compound & space group & system & theory & remark & result \\
\hline
Ni2ZrAl & Fm-3m & r2SCAN structure & r2SCAN + Boltzmann transport with a constant relaxation time & this method missed its lab check on Hall coefficients for a constant mean free path; the lattice has imaginary phonons at 295 K in one or more functionals & weak-field ordinary Hall coefficient at 295 K 0.255 ×10⁻¹⁰ m³/C \\
SrPdAs & #194 & r²SCAN geometry & LAK + Boltzmann transport with a constant relaxation time & the same calculation in r2SCAN missed its lab check on Hall coefficients for a constant mean free path; so anisotropic that a polycrystal's value can lie far from the mean & ordinary Hall coefficient R$_0$ at 295 K in a weak field parallel to a (negative for electron-like carriers) 2.34 ×10⁻¹⁰ m³/C; low-field ordinary Hall coefficient R$_H$ at 295 K for B ∥ c 4.37 ×10⁻¹⁰ m³/C; ordinary ⟨R$_H$⟩ (295 K, B → 0, orientation average) 3.02 ×10⁻¹⁰ m³/C \\
LiCa$_2$Ge$_3$ & #58 & r2SCAN-relaxed structure, c < a < b & LAK + Boltzmann transport with a constant mean free path & the same calculation in r2SCAN missed its lab check; so anisotropic that a polycrystal's value can lie far from the mean; numerically unsure, as it hardly conducts in one direction & ordinary Hall coefficient R$_0$ at 295 K in a weak field parallel to a (negative for electron-like carriers) 0.793 ×10⁻¹⁰ m³/C; weak-field ordinary Hall coefficient at 295 K with the magnetic field along the b axis 13.8 ×10⁻¹⁰ m³/C; low-field ordinary Hall coefficient R$_H$ at 295 K for B ∥ c 14.9 ×10⁻¹⁰ m³/C; ordinary ⟨R$_H$⟩ (295 K, B → 0, orientation average) 9.83 ×10⁻¹⁰ m³/C \\
PtHg$_2$ & #123 & r²SCAN geometry & PBEsol + Boltzmann transport with a constant mean free path & the same calculation in r2SCAN missed its lab check; the lattice has imaginary phonons at 295 K in one or more functionals; the mean Hall coefficient's sign depends on the scattering that is assumed & ordinary Hall coefficient R$_0$ at 295 K in a weak field parallel to a (negative for electron-like carriers) 0.732 ×10⁻¹⁰ m³/C; low-field ordinary Hall coefficient R$_H$ at 295 K for B ∥ c 0.560 ×10⁻¹⁰ m³/C; ordinary ⟨R$_H$⟩ (295 K, B → 0, orientation average) 0.675 ×10⁻¹⁰ m³/C \\
C14 Laves phase Na$_2$Ba & #194 & r²SCAN geometry & r2SCAN + Boltzmann transport with a constant mean free path & this method missed its lab check; a lower, magnetic state may exist; the bands' parts of the mean Hall coefficient nearly cancel, so unequal scattering could change even its sign & ordinary Hall coefficient R$_0$ at 295 K in a weak field parallel to a (negative for electron-like carriers) -12.6 ×10⁻¹⁰ m³/C; low-field ordinary Hall coefficient R$_H$ at 295 K for B ∥ c -9.91 ×10⁻¹⁰ m³/C; ordinary ⟨R$_H$⟩ (295 K, B → 0, orientation average) -11.7 ×10⁻¹⁰ m³/C \\
SrRu$_4$Sb$_{12}$ & #204 & r²SCAN geometry & r2SCAN + SOC + Boltzmann transport with a constant relaxation time & the same calculation in r2SCAN missed its lab check on Hall coefficients for a constant mean free path; may not be converged & weak-field ordinary Hall coefficient at 295 K -10.1 ×10⁻¹⁰ m³/C \\
Ta5Ge3 & I4/mcm & r2SCAN structure & LAK + Boltzmann transport with a constant mean free path & the same calculation in r2SCAN missed its lab check; the mean Hall coefficient's sign depends on the scattering that is assumed & ordinary Hall coefficient R$_0$ at 295 K in a weak field parallel to a (negative for electron-like carriers) 3.72 ×10⁻¹⁰ m³/C; low-field ordinary Hall coefficient R$_H$ at 295 K for B ∥ c 32.6 ×10⁻¹⁰ m³/C; ordinary ⟨R$_H$⟩ (295 K, B → 0, orientation average) 13.3 ×10⁻¹⁰ m³/C \\
SrZn2 & Imma & r2SCAN structure, axes a < c < b & r2SCAN + SOC + Boltzmann transport with a constant relaxation time & the same calculation in r2SCAN missed its lab check on Hall coefficients for a constant mean free path; a component's sign depends on the scattering that is assumed & ordinary Hall coefficient R$_0$ at 295 K in a weak field parallel to a (negative for electron-like carriers) -3.04 ×10⁻¹⁰ m³/C; weak-field ordinary Hall coefficient at 295 K with the magnetic field along the b axis 5.72 ×10⁻¹⁰ m³/C; low-field ordinary Hall coefficient R$_H$ at 295 K for B ∥ c 4.39 ×10⁻¹⁰ m³/C; ordinary ⟨R$_H$⟩ (295 K, B → 0, orientation average) 2.36 ×10⁻¹⁰ m³/C \\